Calculated properties

crystal, case, method, remark, "q(EF = E_VBM), a-Si3N4 [e]", thermodynamically stable charge state for EF at the a-Si3N4 CBM [e]
Si dangling bond (backed by two N and one O) with added S near the interface of SiO2 on Si3N4, 0.7 Å into the amorphous Si3N4 from interface 2, TASK, one site in one model; shallow levels aren't counted; a lower structure may be missing, 0.00, -1